DFT results

| compound | system | functional | remark | ⟨ICOHP⟩ of intact Nb–Nb back bonds, before modification, surface Nb sites taking up 2 added H [eV] | final-state average ICOHP of the unbroken back bonds to Nb of surface Nb atoms having 2 added H neighbors [eV] |
|---|---|---|---|---|---|
| initially clean Nb(110) after adsorption of 6.5 H atoms per nm² | 0.92 nm² surface cell | r2SCAN+rVV10 | from a provisional projection | -2.13 | -1.92 |